Simulation summary

MgAgP (Pnma), +3% biaxial strain in the (001) plane
functional: revPBE+D3
minimum optical phonon frequency ω_min at the Γ point (imaginary modes negative): 23.88 cm-1

CrZrHfN3 (P3m1)
functional: DFT-PBEsol
mass density: 9.587 g/cm^3
⟨d_NN⟩: 2.159 Å
cell parameter a: 3.147 Å
unit-cell edge length c: 7.347 Å
mean Zr-site bond distance (CN = 6): 2.264 Å

orthorhombic FeCo7 (Cmm2)
functional: EAM (force field)
volume: 11.2 Å^3/atom

InGaN2 (P4/mmm), at 5 GPa
functional: GFN1-xTB (tight binding)
volume: 12.1 Å^3/atom

cubic MgInGe (F-43m)
functional: DFT-r2SCAN
density of states N(E) averaged over approximately E_F ± 0.2 eV: 0.608 states/eV per atom
mean magnitude of the group velocity on the Fermi surface: 7.903 10⁵ m/s

tetragonal Sr2TiSnO6 (P4/mmm), 6 GPa
functional: PET-OMAD-S (machine-learned potential)
remark: without LO-TO splitting
highest optical phonon frequency at Γ: 837 cm-1

orthorhombic ordered BaZr0.5Ti0.5O3 (Pmm2), -0.5% (010) biaxial strain
functional: DFT-PBE
first-shell Ti bond distance (max.): 2.066 Å
ε_zz (z normal to the (010) plane): 0.317 %

monoclinic ordered Sc0.5In0.25Al0.25N (Cm)
functional: DFT-PBE
volume: 11.1 Å^3/atom

orthorhombic MoO3 (Cmcm), +3% (010) biaxial strain
functional: rev-vdW-DF2
first-shell Mo bond distance (max.): 1.678 Å
ε_zz (z normal to the (010) plane): -3.478 %

trigonal Ta2NbVSi2 (P3m1)
functional: PET-OMat-S (machine-learned potential)
remark: without LO-TO splitting
highest optical phonon frequency at Γ: 419 cm-1

mu-Mo6Co7, +1.6% (0001) biaxial strain
functional: DFT-PBE
net spin moment: 0.15 μB per atom

trigonal WNbAl10 (P312)
functional: PET-OMat-S (machine-learned potential)
minimum optical phonon frequency ω_min at the Γ point (imaginary modes negative): 134.5 cm-1

19H-SiC, +1% (10-10) biaxial strain, out-of-plane dimension fixed
functional: DFT-PBE
effective mass of electrons: 0.40 m₀
expt.: unstrained SiC (α, wurtzite, P63mc): electron mass = 0.6 m_e

rhombohedral InB4N5 (R3m)
functional: MACE-MPA-0 (machine-learned potential)
remark: doubtful: it relaxed to a cell whose proportions differ from the given one's by over 8%; without LO-TO splitting
highest optical phonon frequency at Γ: 1128 cm-1

tetragonal HfSc2Fe (P4/mmm)
functional: PET-OMat-S (machine-learned potential)
minimum optical phonon frequency ω_min at the Γ point (imaginary modes negative): 96.76 cm-1

monoclinic Ti2WNiSi4 (Pm), -1% (100) biaxial strain
functional: MACE-MPA-0 (machine-learned potential)
volume: 13.7 Å^3/atom

Bi2AsTe3 (P-3m1)
functional: DFT (LDA)
remark: doubtful: the k-mesh, or the interpolation on it, may be too coarse
density of states N(E) averaged over approximately E_F ± 0.2 eV: 0.725 states/eV per atom

Ir4Ni4Ge3Si5 (Pm)
functional: DFT-PBEsol
formation energy per atom: -0.55 eV/atom

TiWAs2 (Imm2), -0.5% biaxial strain in the (010) plane
functional: PET-OMat-S (machine-learned potential)
remark: without LO-TO splitting
highest optical phonon frequency at Γ: 326 cm-1

zinc-blende AlN
functional: optB88-vdW
G_H: 126.2 GPa
E_Hill: 310.7 GPa
stiffness matrix element C11: 285.5 GPa
stiffness matrix element C12: 145.7 GPa
stiffness matrix element C44: 187.3 GPa
expt.: AlN (P63mc): shear modulus = 137 GPa (ceramic, 298 K, hot-pressed); AlN (hexagonal, P63mc): Young's modulus = 350 GPa (ceramic, approximate)

CoNi2Si (Fm-3m)
functional: SevenNet-l3i5 (machine-learned potential)
minimum optical phonon frequency ω_min at the Γ point (imaginary modes negative): 164.4 cm-1

rhombohedral ordered Hf0.6Zr0.4N (R-3m)
functional: DFT-PBE
volume: 11.8 Å^3/atom

hexagonal W2Mn3Si (P6_3/mmc), spin-paired calculation
functional: DFT-r2SCAN
density of states N(E) averaged over approximately E_F ± 0.4 eV: 1.471 states/eV per atom

monoclinic IrV3O8 (C2/m)
functional: MS2
net spin moment: 0.17 μB per atom

rock-salt YN
functional: optB88-vdW
remark: without LO-TO splitting
highest optical phonon frequency at Γ: 184 cm-1

CrH2 (Fm-3m)
functional: DFT (LDA)
remark: not the ground state
volume: 5.4 Å^3/atom

TaSbO5 (Amm2)
functional: PBEsol+U
G_H: 55.93 GPa
E_Hill: 152.2 GPa
Γ-point frequency of the computational cell's topmost phonon branch: 973.8 cm-1
Voigt-Reuss-Hill Poisson ratio ν_VRH: 0.360
isotropic aggregate V_P: 6.310 km s⁻¹
transverse sound velocity v_t of the polycrystalline aggregate: 2.948 km s⁻¹

monoclinic InGaAl4N6 (Cm)
functional: PET-OMAD-S+D3(BJ) (machine-learned potential)
Θ_D (elastic): 667.2 K

B2 NiAl (Pm-3m), +3% shear deformation between [110] and [001]
functional: PET-OMAD-S (machine-learned potential)
strain energy E_s: 3.763 meV/atom
shear stress: 3.420 GPa

rhombohedral CdInAlO4 (R3m), uniaxial [0001] strain of -1%
functional: PBE+D3
remark: doubtful: the differences between the cells may be largely numerical noise or rounding
directional harmonic mean hole mass ⟨1/m_h*⟩⁻¹: 3.069 m₀

hexagonal close-packed Rb
functional: DFT-PBE
bulk modulus K: 3 GPa
expt.: Rb (cubic, Im-3m): bulk modulus = 2.6 GPa (298 K)

RbAlO2 (Fd-3m), -0.8% biaxial strain in the (111) plane
functional: DFT-PBEsol
strain energy E_s: 1.552 meV/atom
mean in-plane stress (negative in compression): -1.768 GPa